Compound, Theory, Remark, Refractive index at 633 nm
"a-Si71C29 (at.%, density 2.454 g/cm³)", r2SCAN with HSE06's shift, a learned potential made the glass; this method failed a lab check: refractive index, 3.587
a-(HfO2)0.353(In2O3)0.176(SnO2)0.235(ZnO)0.235, r2SCAN with HSE06's shift, a learned potential made the glass, 2.063
a-(In2O3)0.571(Al2O3)0.214(ZnO)0.214, r2SCAN with HSE06's shift, a learned potential made the glass, 2.024
amorphous Si88H12 at 2.099 g/cm³, r2SCAN with HSE06's shift, a learned potential made the glass; this method failed a lab check: refractive index, 4.023
a-(In2O3)0.342(GeO2)0.349(SiO2)0.309, r2SCAN with HSE06's shift, a learned potential made the glass, 1.849
"a-Si61N39 (at.%, density 2.563 g/cm³)", r2SCAN with HSE06's shift, a learned potential made the glass; this method failed a lab check: refractive index, 3.028
amorphous Zn51Si20Sn17Ga12 oxide, r2SCAN with HSE06's shift, a learned potential made the glass, 1.853
"Si-La-O-N glass (cation ratio Si:La = 86:14, N/(N+O) = 0.06)", r2SCAN with HSE06's shift, a learned potential made the glass, 1.591
a-(In2O3)0.852(SiO2)0.148, r2SCAN with HSE06's shift, a learned potential made the glass, 2.089
amorphous Al65La21B14 oxide, r2SCAN with HSE06's shift, a learned potential made the glass, 1.746
"a-Si60N18H22 (at.%, density 2.321 g/cm³)", r2SCAN with HSE06's shift, a learned potential made the glass; this method failed a lab check: refractive index, 3.359
a-(In2O3)0.587(GeO2)0.206(SnO2)0.206, r2SCAN with HSE06's shift, a learned potential made the glass, 2.103
amorphous Sn46Zn42In12 oxide, r2SCAN with HSE06's shift, a learned potential made the glass, 2.078
a-(In2O3)0.281(SnO2)0.561(Ga2O3)0.158, r2SCAN with HSE06's shift, a learned potential made the glass, 2.060
a-(ZnO)0.793(In2O3)0.115(Ga2O3)0.034(SiO2)0.057, r2SCAN with HSE06's shift, a learned potential made the glass, 2.043
a-(SiO2)0.788(La2O3)0.127(Al2O3)0.085, r2SCAN with HSE06's shift, a learned potential made the glass, 1.626